First-principles data

SiHCl₂ adsorbed on Si-terminated CoSi₂(111) precovered with 5.4 Co per nm² (lateral cell area: 1.12 nm²) was studied in rev-vdW-DF2, where its net Bader charge of the adsorbate equals -0.12 e, its change in work function due to adsorption equals 0.19 eV and its highest adsorbate normal-mode frequency (harmonic approximation) equals 1571 cm^-1.
the reaction Cu(hfac)(vtms)* → Cu(hfac)* + vtms* on Al-terminated θ-CuAl2(001) precovered with 13.7 H per nm² (1.83 nm² cell, hfac: hexafluoroacetylacetonate, vtms: vinyltrimethylsilane, SiC5H12) was studied in r2SCAN+rVV10//rev-vdW-DF2 (remark: the same calculation in rev-vdW-DF2 missed its lab check on clean surfaces' barriers; the surface itself rearranges; the layer rearranges into a higher form than its reference, and a lower one may exist; it may split as it lands; the barrier may be far too high, as the path may not begin at the reactant's lowest pose; the saddle has no imaginary mode on a rigid slab; may include a further rebuilding of the surface; further bonds break past the saddle), where its activation energy from the adsorbed reactant equals 1.27 eV.
the oxidation of the Cd–Te bond in the CdTe cluster model Cd(OH)(H₂O)₂-TeH by Br₂ in aqueous solution (multistep oxidation in 1 M etchant with 3 extra explicit solvent waters) was studied in PBE0-D3(BJ)/SMD//B3LYP-D4 (remark: this method missed its lab check; the change with temperature is unreliable; rough, as its top isn't a saddle; the metal has fewer neighbors than in many solids, so may react far more easily than its film; the metal may hold too few waters; ωB97M-V's barriers on metals are below measured ones), where its log10(k_Eyring/s⁻¹) per bond at 80 °C with 1 mol/L etchant equals 10.3.
Within RPBE//rev-vdW-DF2, O3 adsorbed on Ru(0001) precovered with 1.3 dmpd per nm² (1.59 nm² cell, dmpd: 2,4-dimethylpentadienyl) (remark: the same calculation in rev-vdW-DF2 missed its lab check on clean surfaces; includes a transfer of charge that depends on the cell, and is probably overstated; an adsorbed state may be short-lived; only a state on top of the layer, and a chemisorbed one may have been missed; it may split as it lands) is found to have a binding energy to the surface (negative if bound) of -0.50 eV.
interstitial Mg in amorphous W₄N (relaxed from the largest voids, site-averaged) was studied in PBEsol on r2SCAN geometries (remark: the same calculation in r2SCAN missed its lab check; a learned potential made the glass; other atoms move most in some hops; the glass settled further at some sites; single hops understate the barrier to diffusion), where its lowest single-hop migration barrier equals 1.23 eV and its solution energy at the transition state of the lowest-barrier hop (bulk Mg reference) equals 2.51 eV.
The reaction N-H* + Cu(hfac)2 → N-Cu(hfac)* + Hhfac (first ligand exchange) on β-Si3N4(0001) with 6.0 NH2 and 6.0 NH per nm² (1.50 nm² cell) was studied in r2SCAN+rVV10 (remark: not checked against measurements), where its adsorption energy prior to reaction, negative for binding equals -1.48 eV, its overall reaction energy, from separated reactants to separated products equals 0.48 eV, its best-site reaction energy including product desorption, from separated reactants to separated products (best of the sites found) equals -0.21 eV, its E(adsorbed products) − E(separated reactants), before desorption equals -0.06 eV and its desorption energy of the gaseous product equals 0.54 eV.
Within DLPNO-CCSD(T)/CBS//B3LYP-D4 plus ωB97M-V/SMD solvation, oxidation by aqueous ClO⁻ of the Si–H bond in silicon modeled as a Si(SiH₃)₂F–H cluster (multistep oxidation in 1 M etchant with 3 extra explicit solvent waters) (remark: this method missed its lab check) is found to have a Gibbs free energy of the reactant complex relative to the separated reactants at 25 °C of 28.7 kJ/mol, a ΔG(INT) vs. separated reactants (adduct, 25 °C) of 2.9 kJ/mol, a ΔG‡_TS2 vs. infinitely separated reactants, H-O formation with Si-H and O-Cl scission, 25 °C of 49.2 kJ/mol and a G(product complex) − G(separated reactants) at 25 °C of -397.3 kJ/mol.
A Ga vacancy neighboring a H interstitial defect in CuAu-I ordered InGaAs₂ [No. 115] (In and Ga in alternate (001) planes (the real alloy is mostly random), charge -2, Cs symmetry, local vibrational mode: the 2nd highest of 3, a bend or wag of H across its bond to As) was studied in DFT-r2SCAN, where its harmonic frequency shift on replacing the defect's hydrogen with deuterium equals -159.9 cm^-1 and its harmonic H/D frequency ratio with the defect's H replaced by D equals 1.392.
Within HSE06-D3(BJ)//r2SCAN+rVV10, the reaction O-H* + SiMe3(OMe) + NH3 → O-SiMe3* + MeOH + NH3 (first ligand exchange) on hydroxylated (101) surface of α-cristobalite SiO₂, 4.9 OH nm⁻², all single silanols (lateral cell area of 1.63 nm²) (remark: r2SCAN+rVV10 missed its lab check on barriers; a higher saddle may lie on the way; a lower path may exist; the saddle covers only a later part of the step; the saddle covers only part of the step) is found to have an energy barrier of the reverse surface reaction, from adsorbed products of 1.25 eV.
gaseous Ru(EtCp)(dmpd) (name: (2,4-dimethylpentadienyl)(ethylcyclopentadienyl)ruthenium (DER)) was studied in binary-encounter-Bethe (BEB) theory on G0W0 levels//ωB97X-D3(BJ) (remark: not checked against measurements), where its total electron impact ionisation cross-section at 50 eV equals 43.6 Å², its total electron impact ionisation cross-section at 70 eV equals 45.4 Å², its total electron impact ionisation cross-section at 100 eV equals 43.8 Å², its total electron impact ionisation cross-section at 200 eV equals 34.3 Å², its total electron impact ionisation cross-section at 500 eV equals 20.0 Å² and its total electron impact ionisation cross-section at 1000 eV equals 12.1 Å².
IrCl₃ adsorbed on Si-terminated IrSi(011) (axes b < a < c) precovered with 8.3 I per nm² (lateral cell area: 1.57 nm²) was studied in r2SCAN+rVV10//rev-vdW-DF2 (remark: the same calculation in rev-vdW-DF2 missed its lab check on clean surfaces; the layer rearranges into a higher form than its reference, and a lower one may exist; it may split as it lands; a bond is so stretched that an adsorbate may be little more than its pieces; an adsorbed state may be short-lived; the clean surface was searched harder than the layer), where its change in adsorbate binding energy from the clean surface (positive = weakened, negative = strengthened) equals 2.33 eV.
Within PW6B95-D3(BJ)//ωB97X-D3(BJ), an intermediate of the gas-phase protolysis Ti(N(CH3)2)3Cp + HI → Ti(N(CH3)2)2CpI + HN(CH3)2 (singlet, whose only reacting bonds are the old Ti-N and the new H-N) (remark: not checked against measurements) is found to have a relative enthalpy at 298 K (vs. separated reactants) of -109.9 kJ/mol.
Within HISS, Ba on the Hf site neighboring a H interstitial defect in monoclinic hafnia [No. 14] (spin magnetic moments of 1 and 0 μB in charge states -2 and -3, respectively) (remark: one charge is never the lowest (negative U); this method missed its lab check) is found to have a (2−/3−) thermodynamic transition level above the valence band edge of 3.07 eV and a (2−/3−) thermodynamic transition level below the conduction band edge of 3.50 eV.
Within DFT-r2SCAN, Zr_Ru substitutional defect in amorphous Ru₇₂B₂₈ (site-averaged) (remark: this method missed its lab check; a learned potential made the glass; some hops don't start from their lowest state; only 1 site gave a value; sites were chosen for an easy hop of the host's atom) is found to have an excess activation energy of vacancy-mediated hopping over Ru's own (hop barrier difference less vacancy binding) of -1.73 eV.
Within DFT-r2SCAN, an O atom (bonded to 2 In and 1 Ga; 2.75 Å from the defect) at interstitial H (charge -1; as a hydroxyl; nearest metals In at 2.6 Å, Zn at 2.6 Å, In at 2.7 Å, Ga at 2.8 Å and Ga at 3.0 Å) in amorphous In-Ga-Zn oxide (In:Ga:Zn = 3:2:1) (remark: not checked against measurements; a learned potential made the glass; it may ionize in a larger cell; metals trap two of the electrons, and in HSE06 such forms are almost never as stable as charge +1; without the cell's charged background, about 0.2 eV higher per unit of positive charge; with the core hole its sign may differ) is found to have an initial-state O 1s core-level binding energy shift relative to the O average in the defect-free film of 0.15 eV and a ΔEB(O 1s, initial state) with respect to the same site in the defect-free cell of -0.06 eV.
one Cl atom replacing one O atom in a-InGaZnO₄ at a reduced density of 5.24 g/cm³ (first shell of the O site before the defect is introduced: Ga at 1.82 Å, Zn at 1.90 Å, In at 2.11 Å) was studied in DFT-HSE06 (remark: a learned potential made the glass; not checked against measurements; one site in one model), where its Fermi level, counted upwards from the conduction band minimum, at which the ion takes two electrons and parts into a neutral O vacancy and a distant ion (charge +1) equals -0.12 eV.